Simulation summary

## Ta2O5 (Pbam)
r²SCAN results
remark: doubtful: it includes the strain energy of another functional's geometry
energy of formation: -3.00 eV per atom
measured: Ta2O5 (phase not stated): formation enthalpy = -489 kcal/mol (298 K)

## ReWMo2O12 (I4mm)
SCAN results
density of states within about 0.4 eV of the Fermi level: 0.139 states/eV per atom